First-principles data

Formula & Space group & System & Theory & Nearest-neighbor distance averaged over all atoms [Å] & Distance between the outermost atomic planes [Å] & Cell length a [Å] & b [Å] \\
\hline
GaI$_4$Y & C2/m, #12 & two-dimensional (2D) nanosheet, 1 monolayer & r2SCAN+rVV10 & 3.048 & 3.499 & 4.399 & 7.983 \\